First-principles data

* gas-phase ligand exchange Rh(acac)(cod) + BCl3 → Rh(cod)Cl + BCl2OC(CH3)(CHC(CH3)(O)), acac: acetylacetonate, cod: 1,5-cyclooctadiene: ωB97X-D3(BJ) Rh-Cl distance (new bond in the first product) 2.27 Å, Rh-Cl Mayer bond order (new bond in the first product) 0.83, Hirshfeld charge on the Rh in the first product 0.36 e, B-O distance (new bond in the second product) 1.50 Å, B-O Mayer bond order (new bond in the second product) 1.82, Hirshfeld charge on the B in the second product 0.14 e
* ligand redistribution RhF6(g) + TiCl4(g) → RhClF5(g) + TiCl3F(g): ωB97X-D3(BJ) Rh-Cl distance (new bond in the first product) 2.37 Å, Rh-Cl Mayer bond order (new bond in the first product) 0.64, Hirshfeld charge on the Rh in the first product 0.86 e, Ti-F distance (new bond in the second product) 1.73 Å, Ti-F Mayer bond order (new bond in the second product) 1.03, Hirshfeld charge on the Ti in the second product 0.52 e